First-principles data

According to r2SCAN+U, MgFeF4 (P-1) has a 44 component of the elastic stiffness tensor in Voigt notation of 30.0 GPa, a 55 component of the elastic stiffness tensor in Voigt notation of 50.1 GPa, a 66 component of the elastic stiffness tensor in Voigt notation of 36.5 GPa, a 14 component of the elastic stiffness tensor in Voigt notation of -7.3 GPa, a 15 component of the elastic stiffness tensor in Voigt notation of -6.1 GPa and a 16 component of the elastic stiffness tensor in Voigt notation of -7.6 GPa.
At the r2SCAN+rVV10 level, K2LaAcTe4 (P2/m) shows a 46 component of the elastic stiffness tensor in Voigt notation of 8.0 GPa.
According to r²SCAN, GaF2 (C2/c) has a 11 component of the elastic stiffness tensor in Voigt notation of 73.3 GPa, a 12 component of the elastic stiffness tensor in Voigt notation of 16.4 GPa, a 13 component of the elastic stiffness tensor in Voigt notation of 25.2 GPa, a 22 component of the elastic stiffness tensor in Voigt notation of 70.6 GPa, a 23 component of the elastic stiffness tensor in Voigt notation of 29.0 GPa and a 33 component of the elastic stiffness tensor in Voigt notation of 74.0 GPa.
According to r²SCAN, Y4SiSe2S (P2/m) has a 46 component of the elastic stiffness tensor in Voigt notation of 21.1 GPa.